First-principles data

Q: What does optB88-vdW//rev-vdW-DF2 give for SiHI* dissociation to SiI* + H* over the Ru/Si-terminated CsCl-type RuSi(110) slab (remark: not checked against measurements)?
A: The energy change of the surface reaction, each species adsorbed on its own is 0.08 eV.